First-principles data

| Compound | Space group | Theory | Net moment without 4f moments [μB per formula unit] | Magnetisation without 4f moments [T] |
|---|---|---|---|---|
| tetragonal BaPr2CuO5 | P4/mbm, #127 | r2SCAN+U | 1 | 0.087 |